Relaxed structures from a DFT study of Ge on Hf's site near the interface of amorphous HfO2 on amorphous SiO2

They can include metastable forms and reference structures, such as a clean host or a free molecule. Learned potentials proposed many of the starting structures, and made any amorphous part.

A periodic cell (Hf40O150Si35), relaxed in r2SCAN:
225
Lattice="11 0 0 0 11 0 0 0 24.3671" pbc="T T T"
Si 8.149 2.262 0.007
Hf 7.821 7.299 0.226
O 7.185 1.034 0.527
O 1.225 3.359 0.491
O 0.853 9.028 0.545
O 9.235 2.853 1.03
Hf 4.121 7.48 0.955
Hf 10.584 4.708 1.173
O 6.022 8.011 1.193
O 8.625 5.777 1.506
O 8.837 8.561 1.477
Hf 0.264 10.682 1.497
O 2.207 0.374 1.552
O 4.519 1.395 1.61
Hf 7.484 10.114 1.577
O 9.197 0.146 1.947
Hf 2.514 2.379 1.957
O 0.602 5.941 2.302
O 3.146 8.889 2.317
O 3.302 6.49 2.52
O 4.267 3.521 2.664
O 5.92 0.007 2.839
O 0.289 1.44 2.862
O 7.388 3.01 2.926
Hf 3.785 10.654 2.856
O 0.214 9.166 2.98
Hf 9.335 1.912 3.108
Hf 5.667 2.136 3.234
O 9.835 4.117 3.203
O 1.606 3.558 3.324
Hf 7.929 5.003 3.301
Hf 1.685 7.708 3.379
Hf 9.394 8.333 3.444
O 7.58 9.28 3.456
O 6.018 5.539 3.68
O 2.961 1.29 3.81
Hf 4.018 5.171 3.834
O 8.203 0.683 4.304
Hf 0.421 4.994 4.336
O 8.324 6.735 4.372
O 10.858 7.065 4.403
O 2.192 5.972 4.718
O 4.421 9.964 4.691
Hf 6.465 10.249 4.847
Hf 1.3 1.985 4.902
O 5.603 1.483 5.057
O 10.094 2.346 5.1
O 2.149 8.662 5.084
O 9.518 9.107 5.332
O 0.351 0.203 5.423
O 3.97 3.806 5.39
O 7.685 4.429 5.439
O 6.122 8.271 5.484
O 4.512 6.31 5.606
Hf 6.576 6.334 5.707
O 1.312 3.835 5.79
Hf 9.279 0.284 5.979
O 10.212 5.266 6.039
Hf 4.058 8.386 6.126
Hf 9.839 7.26 6.245
O 2.412 1.606 6.637
Hf 4.398 2.181 6.581
Hf 9.135 3.557 6.553
O 7.359 10.591 6.622
Hf 2.753 5.083 6.687
Hf 1.031 9.803 6.652
O 8.453 1.754 7.098
O 8.062 6.798 7.097
O 0.445 7.921 7.235
O 2.893 9.688 7.314
O 4.958 0.42 7.491
O 3.156 6.971 7.49
O 9.915 10.197 7.598
O 5.974 2.792 7.741
O 5.1 8.67 7.881
O 0.016 2.979 7.979
O 3.472 3.637 7.991
O 1.265 5.456 8.07
O 5.84 5.72 8.116
Hf 6.859 0.871 8.188
O 1.045 0.083 8.294
O 8.822 4.199 8.44
Hf 1.645 1.929 8.634
Hf 1.691 7.373 8.862
Hf 7.797 5.953 8.969
Hf 4.051 10.284 8.956
Hf 10.835 4.562 9.22
Hf 5.131 3.961 9.306
O 9.781 6.409 9.332
Hf 4.935 7.324 9.336
O 3.373 1.213 9.472
Hf 10.313 10.605 9.477
O 8.484 1.016 9.613
O 6.143 10.376 9.569
O 3.215 8.462 9.677
O 0.463 8.857 9.719
O 6.969 7.528 9.84
O 3.81 5.754 9.953
O 5.974 2.116 10.148
O 6.923 4.54 10.213
O 1.426 3.549 10.262
O 0.295 1.125 10.381
Hf 7.979 2.775 10.566
O 1.08 6.246 10.552
O 9.111 9.25 10.602
O 9.843 3.596 10.862
O 4.013 3.588 11.047
Hf 10.391 7.612 10.954
Hf 7.121 9.321 10.973
O 5.171 8.298 11.303
O 3.915 10.538 11.265
Hf 4.259 1.611 11.391
Hf 2.595 5.016 11.427
Hf 0.318 2.54 11.771
O 8.982 6.621 12.035
Si 4.211 9.259 12.206
O 7.314 10.829 12.198
O 2.393 1.816 12.294
O 7.903 2.333 12.447
O 0.33 7.998 12.618
O 0.954 4.243 12.907
O 5.437 1.544 12.957
O 3.437 5.862 13.005
O 2.972 8.61 13.027
Si 6.995 1.135 13.08
O 7.277 8.234 13.061
Si 8.399 7.088 13.44
O 5.192 9.737 13.441
O 0.264 1.667 13.573
Si 1.831 1.328 13.76
O 2.04 10.776 13.989
Si 0.069 7.628 14.153
Si 6.131 8.668 14.189
O 9.569 4.155 14.253
Si 0.173 4.545 14.334
O 7.684 5.923 14.296
Si 4.284 6.033 14.356
O 5.319 7.299 14.406
O 9.476 7.832 14.414
Si 2.374 9.274 14.394
O 7.415 0.881 14.624
O 5.054 4.619 14.598
O 0.412 6.114 14.556
O 2.692 2.145 14.843
O 1.052 8.581 15.002
Si 8.383 4.768 15.196
O 6.955 9.372 15.399
O 3.459 9.278 15.6
O 0.668 3.815 15.679
O 3.405 6.281 15.717
O 7.19 3.828 15.807
Si 7.568 10.846 15.83
Si 5.562 3.93 15.975
O 4.868 2.481 16.247
Si 3.321 2.006 16.323
O 9.187 5.423 16.443
O 9.104 10.882 16.377
O 3.021 0.517 16.847
O 0.216 1.448 16.863
Si 0.83 2.966 17.029
O 6.706 0.333 17.113
Si 3.304 9.955 17.06
O 5.025 4.866 17.213
Si 4.124 6.231 17.174
O 2.425 2.933 17.314
O 5.184 7.437 17.422
Si 9.911 0.718 17.511
O 2.257 9.084 17.936
O 4.636 9.932 17.911
Si 8.874 5.829 17.968
O 7.509 6.628 18.019
O 9.048 1.937 18.192
O 0.08 3.611 18.32
O 3.006 6.487 18.318
Si 6.077 10.443 18.285
Si 6.361 7.587 18.524
O 10.053 6.727 18.581
O 6.942 9.101 18.558
O 8.635 4.474 18.814
O 10.27 10.74 18.752
Si 9.643 3.237 18.967
Si 2.515 7.889 19.014
O 5.923 0.306 19.635
O 1.169 7.587 19.788
O 5.87 7.155 20.014
Si 10.608 7.325 19.972
O 3.593 8.414 20.119
Si 9.837 10.332 20.263
O 9.904 8.731 20.37
O 9.746 2.987 20.575
O 8.3 10.747 20.61
Si 6.977 0.616 20.789
O 7.248 2.193 20.811
Si 4.704 7.673 21.02
O 10.356 6.265 21.169
O 10.737 0.14 21.323
Si 8.473 2.955 21.548
O 3.994 6.43 21.749
O 7.827 4.372 21.988
O 5.413 8.716 22.065
O 6.241 0.289 22.24
O 1.285 1.924 22.494
O 5.092 4.196 22.468
O 2.458 4.36 22.594
Si 0.613 0.421 22.657
Si 10.521 6.706 22.735
O 0.849 7.642 22.736
O 1.718 10.218 22.69
Si 3.832 5.229 22.815
O 8.819 2.126 22.909
Si 6.583 4.517 23.018
Si 5.974 9.841 23.056
O 9.177 7.449 23.201
Si 1.995 3.039 23.411
Si 1.648 8.812 23.542
O 10.675 5.423 23.732
O 6.668 5.915 23.727
O 3.158 8.34 23.848
O 7.295 9.397 23.871
O 3.371 2.382 24.034
O 10.82 0.431 24.052
Hf 5.167 1.476 24.132
O 6.748 3.199 24.069
O 4.94 10.516 24.132
O 3.952 5.731 24.328

A periodic cell (GeHf79O300Si70, charge +2), relaxed in HSE06:
450
Lattice="11 11 0 -11 11 0 0 0 24.3671" pbc="T T T"
O -4.035 14.712 0.032
Hf -2.951 7.359 0.149
O 7.02 14.701 0.069
Hf -7.637 10.782 0.204
Si -3.094 13.394 0.156
Si 7.985 13.404 0.198
Hf -3.174 18.382 0.177
O 0.76 8.864 0.411
O 1.268 14.147 0.371
O 1.209 3.289 0.565
O 0.95 19.698 0.824
Hf 4.198 7.404 0.914
Hf -6.648 7.601 0.86
O -4.079 12.308 0.907
O 7.006 12.305 0.994
O -1.766 13.839 1.04
O -1.708 2.829 1.092
Hf -0.383 4.642 1.15
Hf -0.615 15.712 1.113
O -4.729 8.025 1.21
O 6.059 8.027 1.234
Hf -0.387 10.267 1.3
O 2.658 11.202 1.283
O -9.274 11.277 1.326
O -1.933 8.762 1.386
Hf -3.84 10.061 1.469
Hf 7.21 10.155 1.522
O -2.36 16.827 1.488
O -2.204 19.704 1.451
Hf -0.129 21.546 1.512
O -2.266 5.91 1.561
O -7.431 9.323 1.799
O -2.139 11.162 1.87
O -6.973 11.907 1.852
O 8.978 11.157 2.017
Hf 1.849 13.011 1.989
O 3.967 13.542 2.015
O 3.103 8.748 2.116
Hf -8.696 13.149 2.059
O 0.63 16.814 2.227
O 0.655 5.853 2.301
O 3.368 6.371 2.448
O 0.101 12.093 2.396
O 3.425 17.754 2.429
O 4.664 14.714 2.48
O -6.836 14.33 2.563
O 5.432 10.89 2.655
Hf -5.342 12.926 2.71
Hf 5.8 12.968 2.816
O 0.128 1.32 2.854
O 0.213 9.11 2.91
O -5.178 10.782 2.933
Hf -1.794 12.852 3.029
O -3.594 13.975 2.992
O 7.425 14.091 3.032
O 0.042 20.201 3.044
Hf -1.758 1.929 3.126
Hf 1.493 18.688 3.067
O -1.167 4.137 3.231
Hf 1.715 7.549 3.205
O -1.204 15.109 3.192
Hf -3.054 5.045 3.291
O -3.444 9.123 3.297
Hf -3.117 15.939 3.317
O 1.493 3.42 3.422
Hf -1.629 8.278 3.433
O 7.364 9.334 3.381
Hf 3.459 10.256 3.362
O 1.362 14.301 3.375
Hf -1.828 19.395 3.445
Hf -7.318 10.442 3.463
Hf 4.033 5.017 3.748
O -4.948 5.647 3.705
O -5.015 16.489 3.667
O 2.442 11.934 3.791
Hf 4.076 16.339 3.785
O -8.447 12.033 3.9
O -8.323 8.768 4.331
O -2.787 11.575 4.303
O 8.066 11.688 4.341
Hf 0.396 15.985 4.266
O -2.734 17.754 4.323
O -0.157 18.104 4.278
Hf 0.407 4.966 4.354
O -2.61 6.707 4.431
O -0.082 7.081 4.398
O 2.174 16.991 4.542
O 2.206 5.931 4.643
O 2.588 8.715 4.609
O 5.503 12.586 4.739
O -5.606 12.668 4.656
Hf -4.351 10.091 4.828
Hf 6.46 10.302 4.909
Hf 1.145 1.951 5.016
O -0.903 13.253 5.03
O -0.992 2.302 5.144
O 4.48 10.171 5.076
Hf 1.228 12.952 5.099
O -6.358 10.158 5.177
O 3.88 14.867 5.231
O -1.641 9.113 5.296
O -1.718 20.133 5.333
O -7.125 14.844 5.392
O -3.291 15.467 5.423
O -3.324 4.462 5.498
O -4.873 8.187 5.464
O 6.077 8.272 5.477
O 4.489 6.296 5.589
O 4.479 17.301 5.589
O -10.723 11.154 5.691
O 0.352 11.161 5.712
Hf -4.456 17.331 5.706
O 1.278 3.842 5.846
Hf -4.406 6.262 5.803
O 1.292 14.888 5.774
O -0.792 16.306 5.934
O -0.794 5.28 6.05
Hf -1.758 11.3 6.024
Hf 9.179 11.301 6.036
Hf -6.917 8.402 6.137
Hf -1.126 7.279 6.211
Hf 4.063 8.379 6.151
Hf -1.151 18.302 6.159
Hf -6.534 13.16 6.358
Hf 4.507 13.257 6.384
Hf -1.835 14.59 6.532
Hf -1.875 3.591 6.612
Hf 2.757 5.134 6.624
O -3.676 10.652 6.645
O -8.568 12.613 6.63
O 2.496 12.665 6.641
Hf 2.732 16.14 6.586
O 7.272 10.651 6.681
O -2.914 17.834 7.045
O -2.897 6.847 7.111
O 0.493 8.005 7.146
O -2.573 12.821 7.073
O 8.384 12.807 7.131
O 0.449 19.039 7.094
O -8.236 9.704 7.337
Hf 0.831 10.035 7.264
Hf 0.805 21.082 7.257
O 2.783 9.728 7.381
O 3.104 18.021 7.395
O 3.173 7.003 7.484
O -6.087 11.518 7.53
O 4.91 11.577 7.511
O -5.059 13.846 7.593
O 5.956 13.913 7.62
O -1.186 10.324 7.749
O 9.787 10.362 7.76
O -5.935 8.716 7.874
O 5.071 8.757 7.899
O 0.044 14.045 7.944
O 3.463 14.701 7.906
O 0 3.042 8.019
O 3.441 3.658 7.967
O -5.119 5.794 8.041
O 1.252 16.498 8.006
O 1.277 5.486 8.06
O -5.138 16.776 8.052
Hf -4.198 11.957 8.2
Hf 6.788 11.993 8.253
O -2.146 15.285 8.377
Hf 1.837 2.241 8.519
O -2.192 4.251 8.497
Hf 1.846 13.23 8.554
O -10.111 11.462 8.711
O 0.902 11.464 8.692
Hf 1.694 7.395 8.827
Hf 1.668 18.414 8.774
Hf -3.187 17.035 8.923
Hf -3.172 6.048 8.981
Hf -6.963 10.33 8.952
Hf 4.054 10.328 8.957
Hf -5.863 14.989 9.236
Hf -0.173 15.619 9.213
Hf -0.164 4.619 9.261
O -1.182 6.481 9.293
Hf -6.076 7.368 9.348
Hf 4.916 7.356 9.325
Hf 5.134 15.022 9.267
O -1.189 17.477 9.269
O -7.66 12.251 9.5
O 3.366 12.276 9.503
O 0.428 19.937 9.539
O -7.804 8.463 9.644
O 0.437 8.943 9.567
O -4.889 10.425 9.569
O 6.123 10.451 9.574
O -2.558 12.12 9.605
O 8.443 12.151 9.646
O 3.202 8.481 9.675
Hf -0.904 10.805 9.726
Hf 10.088 10.826 9.741
O -4.056 7.6 9.82
O 6.95 7.59 9.79
O 3.833 5.766 9.926
O 3.845 16.764 9.907
O -5.019 13.189 10.05
O 5.98 13.214 10.056
O -4.072 15.599 10.143
O -4.119 4.644 10.201
O 1.397 3.524 10.28
O 1.392 14.522 10.253
O 1.099 6.274 10.524
O 1.102 17.266 10.475
O -1.928 9.273 10.645
O 9.08 9.268 10.641
Hf -3.032 13.873 10.596
Hf 7.985 13.923 10.6
O -1.16 14.676 10.844
O -1.149 3.7 10.905
Hf -0.572 7.689 10.914
Hf -0.577 18.677 10.889
Hf 7.07 9.34 10.988
Hf -3.936 9.353 11.003
O -6.986 14.619 10.998
O 3.99 14.63 11.009
O -0.177 11.919 11.127
O -0.173 0.906 11.157
O -5.87 8.326 11.287
O 5.143 8.33 11.271
O -7.09 10.567 11.252
O 3.919 10.577 11.255
Hf -6.798 12.652 11.397
Hf 4.206 12.659 11.411
Hf 2.605 16.071 11.447
Hf 2.619 5.05 11.453
Hf 0.284 2.614 11.915
O -2.002 6.656 11.915
Hf 0.274 13.62 11.898
O -1.996 17.633 11.893
O -3.642 10.903 12.143
O 7.356 10.888 12.134
Si -6.806 9.298 12.209
Si 4.203 9.294 12.198
O -8.618 12.885 12.346
O 2.368 12.877 12.336
O 7.86 13.428 12.45
O -3.141 13.434 12.458
O 0.363 7.954 12.589
O 0.379 18.906 12.562
O -5.557 12.549 12.905
O 5.452 12.546 12.908
O 1.05 4.35 12.969
O 3.516 5.893 12.987
O -3.72 8.213 12.986
O 7.288 8.197 12.956
O -8.053 8.699 13.031
O 2.953 8.698 13.02
Si 7.017 12.168 13.045
O 1.037 15.356 12.958
O 3.498 16.917 12.98
Si -3.994 12.179 13.055
Si -2.581 7.067 13.342
Si -2.578 18.047 13.315
O -5.76 9.739 13.399
O 5.248 9.725 13.393
O 0.339 1.92 13.789
Si 1.843 12.421 13.84
O 0.323 12.921 13.771
Si -9.137 12.434 13.853
O 1.955 10.85 13.985
O -9.013 10.864 13.995
Si 0.074 7.637 14.135
Si 6.195 8.651 14.131
O -3.272 16.86 14.149
Si 0.081 18.624 14.113
O -1.338 4.162 14.245
O -3.265 5.87 14.168
Si -4.82 8.669 14.152
O -1.529 7.821 14.321
O -1.336 15.182 14.282
O -1.522 18.798 14.29
Si 0.254 4.579 14.415
Si 4.351 6.031 14.354
O -5.632 7.312 14.401
O 5.388 7.294 14.381
Si -8.681 9.363 14.386
Si 2.325 9.356 14.379
Si 0.259 15.583 14.423
Si 4.325 17.053 14.356
O 0.433 6.16 14.627
O -3.534 11.895 14.573
O 7.484 11.875 14.56
O -5.916 15.602 14.594
O 5.063 15.624 14.581
O 0.459 17.161 14.638
O 2.795 13.149 14.896
O -8.191 13.171 14.906
O 0.981 19.667 14.937
O 1.006 8.648 14.964
Si -2.585 4.747 15.129
Si -2.588 15.777 15.15
O 7.088 9.345 15.281
O -3.941 9.376 15.307
O -7.6 9.335 15.582
O 3.418 9.348 15.566
O -3.786 3.813 15.718
O 3.502 6.303 15.721
Si 7.669 10.82 15.744
O -3.765 14.816 15.744
O 3.461 17.306 15.719
O 0.717 3.913 15.807
Si -3.33 10.845 15.758
O 0.722 14.903 15.81
Si 5.6 14.929 15.949
Si -5.383 14.911 15.966
O -1.794 10.902 16.295
O 9.192 10.891 16.316
O -6.056 13.468 16.29
O 4.942 13.479 16.263
O -1.852 5.4 16.406
Si -7.607 13.023 16.402
Si 3.4 13.017 16.386
O -1.893 16.501 16.413
O 0.281 1.478 16.838
O 0.303 12.462 16.845
O -7.913 11.541 16.934
O 3.115 11.538 16.935
O 6.756 11.241 16.993
O -4.197 11.292 17.034
Si 0.884 2.982 17.111
Si -7.654 9.97 17.066
Si 3.344 9.962 17.057
Si 0.901 13.97 17.111
Si 4.239 6.226 17.169
O -5.912 15.836 17.205
O 5.062 15.852 17.189
Si 4.186 17.228 17.175
O 2.484 2.949 17.375
O -5.709 7.383 17.416
O 5.381 7.351 17.395
O 2.501 13.944 17.365
Si -0.978 11.677 17.469
Si 10.009 11.69 17.473
O 4.716 9.813 17.823
O -6.255 9.857 17.783
O 2.309 9.103 17.949
Si -2.094 5.702 17.962
O -8.668 9.108 17.979
Si -2.042 16.751 17.992
O -3.414 6.545 18.129
Si -4.829 10.386 18.186
Si 6.137 10.389 18.191
O 9.131 12.834 18.244
O 3.126 6.526 18.301
O -1.838 12.821 18.259
O 3.079 17.516 18.323
O -3.318 17.62 18.306
O 0.138 3.503 18.46
O -0.846 6.54 18.511
Si -4.557 7.547 18.535
O -3.962 9.053 18.494
O 0.171 14.486 18.469
O -0.748 17.543 18.526
Si 6.445 7.547 18.597
O 6.989 9.073 18.593
O -0.569 10.619 18.633
O 10.44 10.667 18.655
O -2.317 4.347 18.8
O -2.272 15.357 18.763
Si 2.563 7.889 19
Si 2.588 18.904 19.041
Si -1.321 3.122 19.072
Si -1.299 14.124 19.067
O 5.998 11.371 19.44
O -4.976 11.267 19.506
O 1.188 7.556 19.702
O 1.233 18.613 19.814
Si -0.349 7.211 19.876
Si -0.322 18.268 19.895
O 5.828 7.109 20.031
O -5.068 7.169 20.026
Si -1.076 10.187 20.107
Si 9.903 10.241 20.124
O -7.339 8.417 20.159
O 3.568 8.38 20.185
O -1.145 8.587 20.205
O -1.138 19.635 20.184
O 8.43 10.824 20.417
O -2.516 10.809 20.462
Si 7.026 11.572 20.641
O -1.311 2.872 20.69
Si -3.936 11.541 20.679
O -1.315 13.899 20.689
O -3.778 13.13 20.776
O 7.211 13.15 20.822
Si 4.649 7.54 21.046
Si -6.249 7.608 21.035
O -0.54 6.175 21.113
O -0.593 17.265 21.141
O -0.023 10.766 21.22
O -0.119 21.847 21.27
Si -2.643 13.89 21.625
O 3.975 17.334 21.649
Si -2.618 2.873 21.651
O 3.889 6.266 21.687
O -3.134 4.349 22.042
O -4.612 11.002 22.032
O 6.306 11 21.954
O -3.191 15.358 22.005
O -5.566 8.531 22.202
O 5.339 8.519 22.159
O 1.097 12.918 22.344
O 0.995 7.619 22.539
O -5.819 15.185 22.533
Si 0.554 11.405 22.553
O 5.232 15.264 22.61
O 0.941 1.832 22.66
O 2.553 4.054 22.685
Si -0.335 6.643 22.65
Si -10.612 11.298 22.72
O 2.616 15.205 22.654
Si -0.494 17.681 22.697
Si 3.844 5.073 22.798
Si 3.92 16.199 22.801
O 0.854 18.625 22.768
Si 5.932 9.802 22.914
O 1.961 10.37 22.923
Si -4.822 9.742 22.974
O -2.495 13.063 23.036
Si -4.295 4.645 23.139
O -1.591 7.489 23.141
O -9.305 10.277 23.09
O 8.537 13.051 23.069
Si -4.373 15.629 23.09
O -1.764 18.507 23.198
Si 2.037 13.855 23.296
Si 1.948 2.795 23.503
Si 1.68 8.669 23.523
O -4.351 17.154 23.544
O -4.211 6.17 23.578
O 3.288 12.827 23.614
O -0.192 5.434 23.735
O -0.355 16.398 23.686
Si 1.572 19.684 23.701
O 3.194 8.369 23.841
O -7.814 8.594 23.831
O -3.471 9.343 23.776
O 7.19 9.446 23.879
O -0.252 11.253 23.904
O 4.849 10.458 23.977
O 10.43 10.98 23.953
Ge 3.276 11.135 24.019
O -7.904 12.821 24.112
O 3.947 16.928 24.23
O 3.901 5.722 24.262
O -5.695 10.258 24.26
